{"compound": "tetragonal Ge3 La2 Li1 Ni4", "space_group": "No. 115", "method": "r²SCAN", "r2SCAN plasma frequency [eV]": 3.55, "electrical resistivity of a square nanowire 8 nm wide at 300 K (r2SCAN) [μΩ-cm]": 68.5, "phonon contribution to the resistivity at 77 K (Ziman formula, r2SCAN meta-GGA) [μΩ-cm]": 12.57, "Drude relaxation time at 300 K (r2SCAN) [fs]": 5.9, "temperature coefficient of the phonon-limited resistivity at 300 K in r2SCAN [% per K]": 0.351, "resistivity anisotropy ρ_max/ρ_min": 1.74}
{"compound": "A15 triniobium aluminide", "space_group": "No. 223", "method": "r²SCAN", "ratio of the second-largest to the largest principal plasma energy": 1, "integrated solar absorptance A_sol of an optically flat surface [%]": 36, "visible light transmittance of a film 10 nm thick [%]": 18, "plasmonic figure of merit −ε′/ε″ at 633 nm": 0.10, "reflectance (633 nm) [%]": 61, "633 nm reflectivity contrast between light polarizations [points]": 0}
{"compound": "trigonal K2 Pd2 Sn1", "space_group": "No. 164", "method": "r2SCAN+rVV10", "B0 [GPa]": 16}
{"compound": "hexagonal Cu2 Sr1", "space_group": "No. 191", "method": "optB86b-vdW", "net magnetization [μ_B/atom]": 0.0}
{"compound": "tetragonal Cd1 O5 Zn4", "space_group": "No. 119", "method": "r²SCAN", "crystal density [g cm⁻³]": 5.97, "E_hull (compound itself excluded from the hull) [meV atom⁻¹]": 37, "cohesive energy [eV per atom]": 3.61}
{"compound": "rhombohedral Al6 C3 N2", "space_group": "No. 166", "method": "r²SCAN", "shear elastic modulus [GPa]": 120, "elastic modulus [GPa]": 294}
{"compound": "antiperovskite La₃AlC", "method": "r2SCAN+rVV10", "net magnetization [μ_B/atom]": 0.0}
{"compound": "rhombohedral S2 Sc4 Se1", "space_group": "No. 166", "method": "r²SCAN", "shear elastic modulus [GPa]": 47, "elastic modulus [GPa]": 119}